Computed values

According to r2SCAN, an O atom (bonded to 2 In, 1 Ga and 1 Zn; 2.42 Å from the defect) at an O vacancy holding two H (charge +2; as one H on metal and a hydroxyl; the missing O was bonded to 3 In and 1 Zn; nearest metals In at 2.0 Å, Zn at 2.1 Å, In at 2.3 Å, In at 2.7 Å and Ga at 3.1 Å) in amorphous oxide with a metal composition of In:Ga:Zn = 4:2:3 (remark: not checked against measurements; a learned potential made the glass; without the cell's charged background, about 0.2 eV higher per unit of positive charge; with the core hole its sign may differ) has an initial-state O 1s core-level binding energy shift relative to the O average in the defect-free film of 0.03 eV and a change in the atom's initial-state O 1s binding energy on introducing the defect of 0.45 eV. At the r2SCAN+rVV10 on rescaled PBEsol geometries level, a foreign Ag atom on the (111) crystal face of nickel in Fm-3m (vicinal (332) face without reconstruction, 11.3 Å terraces separated by close-packed B ledges (triangular microfacets), one Ag solute per 7.3 Å of ledge, incorporated in place of an edge Ni atom) shows a μ(Ag) of 0.0 μ_B. At the transition-state theory on HSE06-D3(BJ)//r2SCAN+rVV10 level, the reaction O-W(NtBu)2(NMe2)* + H2O → O-W(NtBu)2(OH)* + HNMe2 (co-reactant's ligand exchange; following O-H* + W(NtBu)2(NMe2)2 → O-W(NtBu)2(NMe2)* + HNMe2; the grafted W is bonded to one O of the surface) on α-cristobalite SiO2(101) with 4.9 single silanols per nm² (1.63 nm² cell) (remark: r2SCAN+rVV10 missed its lab check on barriers; the products lie above the transition state) shows a log10 of the rate coefficient in s⁻¹ for crossing the barrier out of the adsorbed state at 300 °C of 6.4 and a log10 of the rate coefficient in s⁻¹ for crossing the barrier out of the adsorbed state at 400 °C of 7.2. According to HISS, self-trapped holes (a peroxide at charge +2) in amorphous In-Zn oxide (In:Zn = 5:1) (on atoms within a few Å of an O site at the top of the valence band, originally bonded to Zn at 1.90 Å, In at 2.09 Å, In at 2.22 Å, Fermi level at the conduction band minimum, against the perfect film) (remark: a learned potential made the glass; not checked against measurements, and a related check on crystals missed; a single hole may be bound too weakly; one site in one model) has a formation energy of the defect in the +1 charge state of 1.94 eV. At the RPBE on rescaled PBEsol geometries level, the (112) surface of titanium(III) nitride in Fm-3m (N-terminated (111) vicinal, no reconstruction, lowest-energy step termination at mid-range μ in PBEsol, lowest CN = 3 (N), N step excess of −0.33 atoms per period over bulk and terrace contributions) (remark: not checked against measurements) shows a surface energy σ (chemical potentials midway between the pure elements' limits) of 2.25 J m-2. According to ωB97M-V//r2SCAN+rVV10, the reaction Si-H* + ZrCp(NMe2)3 → Si-Zr(C5H5)(NMe2)2* + HNMe2 (ligand exchange on a hydrogen-ended surface) on Si(100)-(2×1):H, one H per surface dimer atom (1.18 nm² supercell) (remark: not checked against measurements) has an adsorption energy before reaction, E(adsorbed) − E(separated) of -0.81 eV, an energy of the separated products relative to the separated reactants of -0.38 eV, a ΔE_rxn from the separated reactants to the adsorbed products, prior to desorption of -0.87 eV and an energy required to desorb the gaseous product of 0.49 eV. At the a collision-limit estimate on CCSD(T)//PBE0-D3(BJ) level, the gas-phase reaction GeCl2(OH2) → GeCl2 + H2O (remark: not checked against measurements) shows a log10 k∞ (s⁻¹), upper bound, 200 °C of 11.6, a log10 k∞ (s⁻¹), upper bound, 300 °C of 12.5 and a log10 k∞ (s⁻¹), upper bound, 400 °C of 13.1. According to RPBE, PH3 on an otherwise clean Pd(111) surface (intact molecule, surface coverage 0.95 nm^-2) has a shortest P(adsorbate)-Pd(surface) bond length of 2.46 angstrom. According to rev-vdW-DF2, Cl in place of one N atom 0.8 Å below the N-terminated ε-TaN(10-11) surface (Cl relaxes off the site) (remark: this method missed its lab check on pure metals; metastable, as the impurity lies lower away from the site) has a substitution energy (Cl taken from gaseous HCl minus ½ H2, N returned to gaseous NH3 minus 3/2 H2) of -0.06 eV and an energy of segregation from the corresponding site 4.8 Å deep to this site (negative if favorable) of -5.75 eV. According to r2SCAN+rVV10, one Ne atom in hydrogenated amorphous silicon carbonitride (SiCN:H) with 21% H (modelled as Si46N32C26H28) (at one cell's lowest site, centred 2.6 Å from the nearest atom of the undisturbed glass, closest contact Ne to H 2.61 Å, at rest) (remark: the glass is a bond-switching model) has a Ne Bader charge of -0.02 e, a largest shift in position of a host atom of 0.02 angstrom and a glass deformation energy E_def of 0.00 eV. At the HSE06 on r2SCAN geometries level, a Zn atom (bonded to 4 O at 1.97 to 2.09 Å) in amorphous oxide with a metal composition of In:Ga:Zn = 1:1:2 (quenched sample no. 2, free of defects) (remark: such values missed their lab check; a learned potential made the glass) shows an electric quadrupole interaction constant C_Q(⁶⁷Zn) of -21.3 MHz. At the B2GP-PLYP-D3(BJ)//ωB97X-D3(BJ) level, CH2Cl⁺ formation from gas-phase CH2ClI (e⁻ + CH2ClI → CH2Cl⁺ + I + 2e⁻) (remark: this method's mean absolute error is over its lab check's limit) shows a 0 K thermochemical threshold energy of 10.75 eV.